Simulation summary

HSE06 hybrid DFT predicts that a substitutional Tc impurity at the Ti site in rutile titanium(IV) oxide (charge +1, spin 1, about C2 symmetry, nucleus: Ti with 6 O at 1.93 to 1.99 Å, 3.58 Å from the atom with the most spin, mean of 2 alike) (remark: not checked against measurements) has a quadrupole coupling eQVzz/h of ⁴⁷Ti of -17.8 MHz and a field-gradient asymmetry η of 0.29.